Formula, Symmetry, System, Method, Remark, Result, measured
PZO, Pm-3m, 5 GPa, BLYP, -, Voigt–Reuss–Hill shear modulus 80.36 GPa; E_VRH 207.9 GPa; elastic stiffness c11 311.1 GPa; elastic stiffness c12 96.66 GPa; elastic stiffness c44 66.18 GPa, "PbZrO3 (cubic perovskite, Pm-3m) at ambient pressure: C11 212 GPa (single crystal, paraelectric phase, 151 K above Tc, slightly clamped, Brillouin light scattering), C44 71.3 GPa (single crystal, paraelectric phase, about 151 K above the antiferroelectric transition, Brillouin light scattering)"
Al8Fe4Gd, I4/mmm, under biaxial strain of -2.4% in the (001) plane, PBEsol, -, strain component in the direction normal to (001) 1.029 %, -
CuLiS, F-43m, 8 GPa, r2SCAN+D3(BJ), without LO-TO splitting, ω_max(Γ) 453 1/cm, -
zinc-blende AlAs, F-43m, +0.8% biaxial strain in the (110) plane, PBE, -, calculated E_gap 1.5 eV, unstrained AlAs (F-43m): band gap 2.15 eV (300 K)
rubidium hexafluoroarsenate, R-3, -, r2SCAN, -, calculated E_gap 6.6 eV, -
ordered Zr0.5Ti0.5Si2, C2/m, under biaxial strain of -1.6% in the (100) plane, vdW-DF-cx, -, "near-Fermi-level density of states (DOS, window half-width ≈ 0.4 eV) 0.255 states/eV per atom", -
ZrBr4, P2/c, -3% biaxial strain in the (001) plane, r2SCAN+D3(BJ), doubtful, electron band mass 3.02 mₑ, -
FeO12Pb4RuTa2, I4/mmm, -, r2SCAN, -, "near-Fermi-level density of states (DOS, window half-width ≈ 0.4 eV) 0.119 states/eV per atom; spin polarization around the Fermi energy -96.13 %; largest local magnetic moment (spin contribution) 3.736 μ_B", -
Cd3MgS6Zn2, P3m1, under biaxial strain of +2% in the (0001) plane, GLLB-SC, -, hole effective mass (harmonic mean over directions) 0.564 mₑ, -
titanium orthosilicate, Cmmm, 5 GPa, MACE-MPA-0 (machine-learned potential), -, Voigt–Reuss–Hill shear modulus 158.5 GPa; E_VRH 398.7 GPa, -
OSTa, Pmn21, -, PBE, -, heat of formation -1.7 eV/atom, -
CdHgSeTe, P3m1, -, MS2, doubtful: it includes the strain energy of another functional's geometry, heat of formation -0.3 eV/atom, -